MnFePtNi5 (Pmm2) by BLYP => D(E) averaged from about 0.2 eV below to about 0.2 eV above EF 0.803 states/eV per atom, spin polarization ratio near the Fermi energy -26.12 %, maximum spin magnetic moment on a single atom 3.319 Bohr magnetons
TiReSe4 (P-6m2), under 1.5 GPa pressure by DFT (LDA) => D(E) averaged from about 0.2 eV below to about 0.2 eV above EF 0.778 states/eV per atom, maximum spin magnetic moment on a single atom 0.000 Bohr magnetons
cobalt aluminide (C2/m), -1% (010) biaxial strain by DFT-PBE => D(E) averaged from about 0.2 eV below to about 0.2 eV above EF 0.683 states/eV per atom, spin polarization ratio near the Fermi energy -23.22 %, maximum spin magnetic moment on a single atom 0.555 Bohr magnetons, strain-induced change in total energy 2.475 meV/atom, mean biaxial stress (tension positive) -3.208 GPa
VMoAs2 (P-6m2) by DFT (LDA) => D(E) averaged from about 0.2 eV below to about 0.2 eV above EF 1.033 states/eV per atom
Ti3VSi2Ge2 (Pmmm) by DFT-PBEsol => D(E) averaged from about 0.2 eV below to about 0.2 eV above EF 0.666 states/eV per atom
Ni4InBi (P-6m2) by SCAN => D(E) averaged from about 0.2 eV below to about 0.2 eV above EF 0.695 states/eV per atom
GaAl3Se4 (I-42m) by PW91 => D(E) averaged from about 0.2 eV below to about 0.2 eV above EF 0.087 states/eV per atom
rock-salt scandium arsenide by DFT (LDA) => D(E) averaged from about 0.2 eV below to about 0.2 eV above EF 0.138 states/eV per atom
Cu3CS (Amm2) by DFT (r2SCAN) => D(E) averaged from about 0.2 eV below to about 0.2 eV above EF 0.493 states/eV per atom
CuInAsCl (I212121), (100) biaxial strain, ε∥ = +2%, ε⊥ = 0 by DFT-PBEsol (remark: doubtful) => D(E) averaged from about 0.2 eV below to about 0.2 eV above EF 0.024 states/eV per atom
MnFe2 (P-3m1) by WC => D(E) averaged from about 0.2 eV below to about 0.2 eV above EF 1.563 states/eV per atom, ⟨vF⟩ 3.062 10⁵ m/s
dichromium boride (I4/mcm) by DFT (r2SCAN) => D(E) averaged from about 0.2 eV below to about 0.2 eV above EF 0.754 states/eV per atom
211 MAX phase Zr2AlC, +1% [0001] uniaxial strain by DFT (LDA) => D(E) averaged from about 0.2 eV below to about 0.2 eV above EF 0.352 states/eV per atom
YbMn2Sb2 (P-3m1) by DFT-PBEsol (remark: doubtful) => D(E) averaged from about 0.2 eV below to about 0.2 eV above EF 0.303 states/eV per atom
Rh2NiSn (Fm-3m) by DFT-PBEsol => D(E) averaged from about 0.2 eV below to about 0.2 eV above EF 1.255 states/eV per atom, ⟨vF⟩ 1.871 10⁵ m/s, spin polarization ratio near the Fermi energy -69.33 %, maximum spin magnetic moment on a single atom 0.604 Bohr magnetons
fcc nickel by DFT-PBE => D(E) averaged from about 0.2 eV below to about 0.2 eV above EF 1.544 states/eV per atom, ⟨vF⟩ 3.012 10⁵ m/s, spin polarization ratio near the Fermi energy -78.56 %, maximum spin magnetic moment on a single atom 0.650 Bohr magnetons; vs observed: ordered moment = 0.6 μB (fcc, for Ni, 0 K, neutron diffraction)
Mg3Ag4In (R-3m), +1% biaxial strain in the (0001) plane by vdW-DF2 => D(E) averaged from about 0.2 eV below to about 0.2 eV above EF 0.286 states/eV per atom
CoNiGe2 (Pmc21) by DFT-PBEsol => D(E) averaged from about 0.2 eV below to about 0.2 eV above EF 0.352 states/eV per atom
BeGeAs2 (R3m) by DFT (LDA) => D(E) averaged from about 0.2 eV below to about 0.2 eV above EF 0.060 states/eV per atom
VFe2Be (Fm-3m) by DFT-PBE => D(E) averaged from about 0.2 eV below to about 0.2 eV above EF 0.809 states/eV per atom, ⟨vF⟩ 2.393 10⁵ m/s, spin polarization ratio near the Fermi energy -67.09 %, maximum spin magnetic moment on a single atom 0.544 Bohr magnetons
B1 lanthanum monoselenide by DFT (r2SCAN) => D(E) averaged from about 0.2 eV below to about 0.2 eV above EF 0.590 states/eV per atom, ⟨vF⟩ 7.052 10⁵ m/s, polycrystalline shear modulus in the Voigt-Reuss-Hill approximation 34.08 GPa, Hill-averaged Young's modulus 88.56 GPa, C11 179.9 GPa, C12 20.48 GPa
HfCrCN (P3m1), constrained to the HfMoCN lattice by DFT-PBEsol (remark: doubtful) => D(E) averaged from about 0.2 eV below to about 0.2 eV above EF 0.486 states/eV per atom, ⟨vF⟩ 2.815 10⁵ m/s
CrMoO6 (P4/mmm) by DFT-PBE => D(E) averaged from about 0.2 eV below to about 0.2 eV above EF 0.515 states/eV per atom
Ni2CoIn3 (Cmmm) by DFT (LDA) (remark: doubtful: the average over energy may be far from the value at the Fermi level itself, and can even change the other way) => D(E) averaged from about 0.2 eV below to about 0.2 eV above EF 0.582 states/eV per atom